| Compound | Space group | Case | Theory | Remark | Result |
|---|---|---|---|---|---|
| orthorhombic PtSi | Pnma | Sb substituting for Si, 6.25% Sb | DFT (LDA) | - | D(E) averaged from about 0.4 eV below to about 0.4 eV above E_F 0.261 states/eV per atom |
| intermetallic TaCoW₂ | F4̄3m | - | TPSS | not the ground state | D(E) averaged from about 0.4 eV below to about 0.4 eV above E_F 0.620 states/eV per atom; near-E_F spin polarization 13.38 %; largest on-site spin moment 1.404 μB |
| LaY₃Se₄ (lanthanum yttrium selenide) | Pm3̄m | strontium at the lanthanum position, 1 out of 4 | DFT (r2SCAN) | - | D(E) averaged from about 0.4 eV below to about 0.4 eV above E_F 0.501 states/eV per atom |
| Cd₂Zn₃Se₃Te₂ | Cm | phosphorus at the selenium position (next to 4 Zn), 1 out of 9 | DFT (PBEsol) | - | energy of substitution 1.4 eV |
| K₂NaSb (potassium sodium antimonide) | P6₃mc | - | PET-OMAD-S (machine-learned potential) | - | largest normal-mode wavenumber at the simulation cell's Brillouin-zone center 168.5 cm⁻¹ |
| intermetallic Na₃In | I4/mmm | neutral nitrogen interstitial defect, 32-atom supercell, Na-rich conditions | DFT (LDA) | doubtful: it includes the strain energy of another functional's geometry | formation enthalpy -0.2 eV |
| (001) marcasite FeTe₂ surface | - | 3.9 Å thin film | DFT (PBEsol) | doubtful | D(E) averaged from about 0.2 eV below to about 0.2 eV above E_F 0.968 states/eV per atom |
| Si₅C | P6̄m2 | neutral silicon vacancy (site 4 of 5), 36-atom simulation cell | DFT (r2SCAN) | - | max. displacement of host atoms 0.448 angstrom |